Simulation summary

Task: estimate the vdW-DF3-opt2 result for Cl2NSc2 (P-3m1, No. 164).
Answer: calculated density 3.44 g/cm³, energy above the convex hull of competing phases -50 meV per atom and N(EF) 0.28 per eV per atom

Q: What does r2SCAN meta-GGA give for Al2Fe8Si (C2/m, No. 12)?
A: The highest magnetic moment on any atom is 2.68 μ_B, the net magnetization is 1.74 T, the Fermi-level spin polarization magnitude is 37 % and the lowest energy among non-FM spin configurations, referenced to FM is 43 meV per magnetic atom.

Task: estimate the r2SCAN meta-GGA result for Ga4O8Sn (C2/m, No. 12).
Answer: aa component of the lattice thermal conductivity tensor at 300 K (BTE with r2SCAN force constants) 8.95 W/(m·K), κph(300 K) parallel to b from the Peierls–Boltzmann equation at the r²SCAN level 20.32 W/(m·K), phonon thermal conductivity along the c axis at 300 K from r2SCAN Boltzmann transport calculations 12.03 W/(m·K), κ-weighted median phonon MFP (r2SCAN, BTE, 300 K) 56.4 nm, isotope-pure κph at T = 300 K, averaged over directions (BTE, r2SCAN) 13.99 W/(m·K) and 4-phonon to total scattering rate ratio for heat-carrying modes (phonon BTE, r2SCAN, 300 K) 5.0 %

Task: estimate the r2SCAN meta-GGA result for the (2-1-12) surface of SrFeIrO6 (P312).
Answer: γ_surf 0.78 J/m2

Task: estimate the evGW0 result for Ca2F2O2 (C2/m, No. 12).
Answer: theoretical bandgap energy 8.02 eV

Q: What does r2SCAN meta-GGA give for Cu4Nd3Si4 (Immm, No. 71)?
A: The calculated density is 6.54 g/cm³, the energy above the convex hull of competing phases is -8 meV per atom and the N(EF) is 0.38 per eV per atom.

Task: estimate the r2SCAN meta-GGA result for CdTe3Zn2 (Cc, No. 9) (remark: without LO-TO splitting).
Answer: ω_max(Γ) 178 cm⁻¹

Task: estimate the linear response in r²SCAN result for B2N3Nd3 (Cmmm, No. 65).
Answer: total EPC strength 0.76

Q: What does PBE0 give for BO3Rh (R-3c, No. 167) (remark: without LO-TO splitting)?
A: The ω_max(Γ) is 1320 cm⁻¹.

Q: What does Meep, on r²SCAN with the gap of HSE06 give for Ge2LiN3 (Cmc21, No. 36)?
A: The flat-lens zone efficiency at λ = 532 nm is 36.6 %.

Task: estimate the r2SCAN meta-GGA result for CuPd3Sc4 (P4/mmm, No. 123).
Answer: electrical resistivity of a square nanowire 8 nm wide at 300 K (r2SCAN) 17.9 μΩ·cm

Task: estimate the r2SCAN meta-GGA result for Li2PbS4Si (I-42m, No. 121).
Answer: calculated density 3.84 g/cm³, energy above the convex hull of competing phases -6 meV per atom and crystal binding energy relative to isolated atoms 3.90 eV/atom